DFT results

transition-state theory on ωB97M-V//r2SCAN+rVV10 predicts that the reaction O-[C3H9Si]* + Ru(EtCp)2 → O-Ru(EtCp)* + [C3H9Si]EtCp (Ru(EtCp)2 = bis(ethylcyclopentadienyl)ruthenium) at a full inhibitor layer of (diethylamino)trimethylsilane (bound by SiMe3(NEt2) + H* → SiC3H9* + C4H11N; 0.7 per nm²) on methylated amorphous SiO2 (a model of SiOCH), with 2.8 Si-CH3 and 1.4 OH per nm² (1.45 nm² cell, gas at 10 Pa) (remark: not checked against measurements; from a constrained structure, not a true saddle; one patch of a glass that a learned potential made; the slab may have a lower form; with estimated vibrations) has a log10 of the forward rate constant from the adsorbed state (s⁻¹) at 250 °C of -29.7.